1. orthorhombic intermetallic Y6PdAu5 (space group Cmmm): r²SCAN minimum Y–Au interatomic distance 3.05 angstrom, minimum Y–Pd interatomic distance 3.07 angstrom
2. hexagonal DyRu3B2 (dysprosium ruthenium boride) (space group P6/mmm): r²SCAN minimum Ru–B interatomic distance 2.18 angstrom, smallest dysprosium–dysprosium separation d_min 3.02 angstrom
3. tetragonal intermetallic Mo2Pd9Cu (space group P4/mmm): r²SCAN minimum Mo–Pd interatomic distance 2.66 angstrom, smallest palladium–palladium separation d_min 2.74 angstrom, minimum Pd–Cu interatomic distance 2.75 angstrom
4. rhombohedral Gd2H4S (space group R-3m): r²SCAN minimum Gd–H interatomic distance 2.19 angstrom, minimum Gd–S interatomic distance 2.87 angstrom
5. monoclinic Hg2Sb3Cl (space group C2/c): r2SCAN+rVV10 minimum Hg–Sb interatomic distance 2.70 angstrom, minimum Hg–Cl interatomic distance 2.88 angstrom
6. tetragonal intermetallic Zr6AgAl (space group I4/mmm): r²SCAN minimum Zr–Ag interatomic distance 3.01 angstrom, minimum Zr–Al interatomic distance 3.01 angstrom, smallest zirconium–zirconium separation d_min 3.18 angstrom
7. Cs5NpO5 (space group C2/m): r2SCAN+U minimum Np–O interatomic distance 2.01 angstrom, minimum Cs–O interatomic distance 2.94 angstrom
8. rhombohedral intermetallic Ca2Pd3Al (space group R-3m): r²SCAN minimum Pd–Al interatomic distance 2.61 angstrom, minimum Ca–Pd interatomic distance 2.99 angstrom
9. orthorhombic Cs2SO4: r²SCAN minimum S–O interatomic distance 1.48 angstrom, minimum Cs–O interatomic distance 3.06 angstrom
10. C15H18ClF2NO (space group C2): r2SCAN+rVV10 minimum H–Cl interatomic distance 1.97 angstrom
11. trigonal Rb3LiCu2F9 (rubidium lithium copper fluoride) (space group P-3m1): r²SCAN minimum Cu–F interatomic distance 1.93 angstrom, minimum Li–F interatomic distance 2.14 angstrom, minimum Rb–F interatomic distance 2.83 angstrom
12. rhombohedral NaCdCl3 (sodium cadmium chloride) (space group R-3): r2SCAN+rVV10 minimum Cd–Cl interatomic distance 2.60 angstrom, minimum Na–Cl interatomic distance 2.72 angstrom
13. hexagonal SnTaS2 (tin tantalum sulfide) (space group P-6m2): r²SCAN minimum Ta–S interatomic distance 2.47 angstrom, minimum Sn–S interatomic distance 2.83 angstrom
14. Cu2FeSiS4 (space group I-42m): r²SCAN minimum Si–S interatomic distance 2.15 angstrom, minimum Cu–S interatomic distance 2.28 angstrom, minimum Fe–S interatomic distance 2.34 angstrom
15. triclinic Mn3OF8 (space group P-1): r2SCAN+U minimum Mn–O interatomic distance 1.73 angstrom, minimum Mn–F interatomic distance 1.81 angstrom
16. tetragonal intermetallic Hf4AgAu (space group P4/mmm): r²SCAN minimum Hf–Au interatomic distance 2.97 angstrom, minimum Hf–Ag interatomic distance 3.00 angstrom
17. monoclinic Sc5SnTe5 (scandium tin telluride) (space group C2/m): r2SCAN+rVV10 minimum Sc–Sn interatomic distance 2.87 angstrom, minimum Sc–Te interatomic distance 2.88 angstrom
18. TlAlTe2 (space group C2/m): r2SCAN+rVV10 minimum Al–Te interatomic distance 2.63 angstrom, minimum Tl–Te interatomic distance 3.39 angstrom
19. hexagonal Ti4ZnSnN2 (titanium zinc tin nitride) (space group P-6m2): r²SCAN minimum Ti–N interatomic distance 2.07 angstrom, minimum Ti–Zn interatomic distance 2.80 angstrom, minimum Ti–Sn interatomic distance 2.92 angstrom
20. triclinic PaICl6 (space group P-1): r2SCAN+rVV10 minimum Pa–Cl interatomic distance 2.50 angstrom, minimum I–Cl interatomic distance 2.56 angstrom
21. cubic InMoF6 (indium molybdenum fluoride) (space group Fm-3m): r2SCAN+U minimum Mo–F interatomic distance 2.06 angstrom, minimum In–F interatomic distance 2.07 angstrom
22. tetragonal intermetallic Au2InGa3 (space group P-4m2): r²SCAN minimum Au–Ga interatomic distance 2.64 angstrom, minimum Au–In interatomic distance 2.76 angstrom
23. monoclinic La4RhPSe2 (space group P2/m): r2SCAN+rVV10 minimum La–Rh interatomic distance 2.86 angstrom, minimum La–P interatomic distance 2.95 angstrom, minimum La–Se interatomic distance 3.07 angstrom
24. CsNa2NpO5 (space group Immm): r²SCAN minimum Np–O interatomic distance 1.93 angstrom, minimum Na–O interatomic distance 2.35 angstrom, minimum Cs–O interatomic distance 3.16 angstrom